Calculated properties

Formula, Space group, Method, Remark, Mixing energy relative to CuInSe2 and CuAlSe2 in the I-42d structure [meV/atom]
tetragonal Cu2AlInSe4, #82, HSE06, doubtful: it includes the strain energy of another functional's geometry, 1.929